formula & symmetry & case & theory & remark & result \\
\hline
wurtzite GaN & P63mc & Zn on Ga's site next to a vacancy of Ga, net spin 1 μB at charge +1 and 0 μB at charge 0 & HISS & the same atoms are lower as another defect; such values missed their lab check & lattice relaxation energy in charge state +1, starting from the relaxed structure of charge state 0 0.73 eV; Huang–Rhys factor on the q = +1 potential energy surface, starting from the q = 0 structure 17; effective phonon frequency ħΩ for charge state +1 in the +1/0 configuration coordinate diagram 37 meV; lattice relaxation energy in charge state 0, starting from the relaxed structure of charge state +1 0.76 eV; Huang–Rhys factor on the q = 0 potential energy surface, starting from the q = +1 structure 17; effective phonon frequency ħΩ for charge state 0 in the +1/0 configuration coordinate diagram 39 meV \\
Ga dangling bond with two As and one O back-bond near the Al$_{2}$O$_{3}$/cation-terminated In$_{0.5}$Ga$_{0.5}$As(001) interface & - & 0.5 Å into the In0.5Ga0.5As from interface 2, the lower cation-terminated (001) face of In0.5Ga0.5As against Al2O3, total charge 0, reaction: Ga-H + NH3 → Ga-NH2 + H2 & HISS & one path at one site in one model; not checked against measurements & E(initial) w.r.t. isolated passivated site (q = 0) + gas-phase NH$_{3}$ -0.14 eV; saddle-point energy measured from the neutral passivated site and a gas-phase NH$_{3}$ molecule at infinite separation 1.51 eV; energy of the final state with respect to the neutral passivated site alone and a free NH$_{3}$ molecule 0.21 eV \\
CH3 adsorbed on Si-terminated MnP-type RhSi(011) (axes b < a < c) precovered with 4.4 CH2CHCH2 per nm² & - & 1.58 nm² cell & rev-vdW-DF2 & this method missed its lab check on clean surfaces; the layer rearranges into a higher form than its reference, and a lower one may exist & E$_{ads}$ (negative if bound) -1.95 eV; ΔE$_{ads}$ relative to the clean surface (positive = weaker adsorption) 0.68 eV \\
zircon-type hafnium silicate & - & vacant O site adjacent to O-site F, charge +3 & r2SCAN & - & Q_O (Bader, single atom at r = 3.9 Å from the defect centre) -1.49 e; Q_O (Bader, single atom at r = 4.0 Å from the defect centre) -1.47 e; Q_Hf (Bader, single atom at r = 4.8 Å from the defect centre) 2.71 e \\